Simulation summary

Q: What does r2SCAN+rVV10 give for a two-dimensional crystal of tungsten molybdenum oxide WMoO₆ (Pm) (2 layers) (remark: doubtful)?
A: The electron affinity is 8.13 eV.

Task: estimate the HSEsol result for the (100) surface plane of CaCl₂I₂Rb₂ (I4/mmm) (13.3 Å film).
Answer: electron affinity 1.50 eV

Q: What does GGA-PBEsol give for the (11-20) surface plane of barium stannate (R-3) (11.4 Å film)?
A: The electron affinity is 3.14 eV.
Experimentally, BaSnO3 (Pm-3m) has an electron affinity of 3.91 eV.

Task: estimate the r2SCAN+D3(BJ) result for a two-dimensional crystal of SeTe₂ (P6₃mc) (1 layer) (remark: doubtful).
Answer: electron affinity 4.92 eV